First-principles data

When Cd2OS (space group #62) is calculated with r2SCAN+rVV10 (remark: doubtful: it relaxed to a cell whose proportions differ from the given one's by over 8%), the ΔEf is -1.0 eV/atom.
When Mg3NZn (space group #221) is calculated with SevenNet-0 (machine-learned potential), the ΔEf is -0.3 eV/atom.
We ran r²SCAN on Pd6SbZr (space group #123) and found that its ΔEf is -0.6 eV/atom.
We ran MS1 on TaP2 (space group P6/mmm) and found that its ΔEf is 0.4 eV/atom.
When GaNSc3 (space group #221) is calculated with LDA, the ΔEf is -1.4 eV/atom.
When Cd2H6Sr (space group #162) is calculated with GGA-PBEsol, the ΔEf is 0.0 eV/atom.
We ran AM05 on Cd6PtAg (space group Amm2) (remark: doubtful: it includes the strain energy of another functional's geometry) and found that its ΔEf is -0.1 eV/atom.
We ran rev-vdW-DF2 on NbRh2Pt (space group P4/mmm) (remark: doubtful: it includes the strain energy of another functional's geometry) and found that its ΔEf is -0.6 eV/atom.
We ran LAK on MgO3Si (space group #12) (remark: doubtful: it includes the strain energy of another functional's geometry) and found that its ΔEf is -3.1 eV/atom. In experiments on MgO3Si (enstatite, Pbca), the formation enthalpy is -1549 kJ/mol, or -3.2109 eV/atom (298 K).
When ZnZr3Ti2 (space group P4/mmm) is calculated with r2SCAN-L, the ΔEf is 0.0 eV/atom.
When Br6CuHfLi (space group #146) is calculated with SCAN (remark: doubtful: it includes the strain energy of another functional's geometry), the ΔEf is -1.5 eV/atom.
When AgBaInZn (space group #160) is calculated with PET-OMAD-S (machine-learned potential), the ΔEf is -0.2 eV/atom.